| Compound | Case | Method | Remark | Surface stress along the cell's 5.26 Å edge (positive if tensile) [N/m] | Surface stress perpendicular to the cell's 5.26 Å edge (positive if tensile) [N/m] | Magnitude of the shear surface stress along the cell's 5.26 Å edge [N/m] |
|---|---|---|---|---|---|---|
| slab model of the antipolar orthorhombic Pbca ZrO₂ (201) surface (free-standing, 12 cation layers) | indices based on a 10.1 × 5.3 × 5.1 Å unit cell, bare surfaces | r²SCAN+rVV10 | not checked against measurements | -0.86 | 7.07 | 0.00 |